r²SCAN+rVV10 predicts that RuAl(110) slab, initially bare, with S surface coverage of 16.0 atoms per square nanometre (in-plane supercell area: 1.00 nm2) (remark: a rebuilt layer, which a real surface needn't reach; from a provisional projection; r2SCAN+rVV10's magnetism here may be an artefact) has an average ICOHP of the intact Al–Ru back bonds before surface modification (lifted surface Al bonded to 3 added S) of -2.08 eV and a mean post-modification ICOHP of the unbroken back bonds to ruthenium for a lifted surface aluminum atom bonded to 3 of the added sulfur atoms of -1.96 eV.

r²SCAN+rVV10 predicts that bare Ru(0001) following bromine adsorption, 15.9 × 10¹⁴ cm⁻² Br added (in-plane supercell area: 0.76 nm2) (remark: a rebuilt layer, which a real surface needn't reach; from a provisional projection) has an average back-bond ICOHP to Ru before surface modification (bonds that stay intact, surface Ru that receives 1 added Br) of -1.58 eV and a mean ICOHP of the intact Ru–Ru back bonds after modification, for surface Ru bonded to 1 added Br of -1.61 eV.